Simulation summary

[HSE] interstitial H near the interface of Si4O5N2 on Si(001), 2.5 Å into the Si from interface 2, bonded to 2 Si at charge +1, bonded to 1 Si at charge -1 (remark: one site in one model; a metastable level; its depth differs with its charge; this method missed its lab check): transition level above valence band of amorphous Si4O5N2 (0/-1) = 2.84 eV, transition level below conduction band of amorphous Si4O5N2 (0/-1) = 3.16 eV